Simulation summary

Ga4PAsSb2 in P1 (P1 order with 58% unlike pairs) was studied in SevenNet-l3i5 (machine-learned potential), where its compression modulus equals 52 GPa.

Within LAK, Sr$_{3}$Hf$_{2}$SnO$_{9}$ in P4/mmm (pressurized to 5 GPa) is found to have an average electron effective mass of 0.45 mₑ.

SrCaMnF$_{6}$ in Aea2 was studied in PBE+U, where its largest atomic spin magnetic moment equals 4.680 μB.

Within DFT-PBEsol, Co2PdFe in P21/m (-1.5% biaxial strain in the (001) plane) is found to have a DOS within ~0.2 eV of E$_{F}$ of 1.062 states/eV per atom, an electron spin polarization in an energy window around E$_{F}$ of -70.12 %, a largest atomic spin magnetic moment of 2.571 μB, a strain energy of 2.451 meV atom⁻¹ and a ⟨σ$_{∥}$⟩ (tension positive) of -2.527 GPa.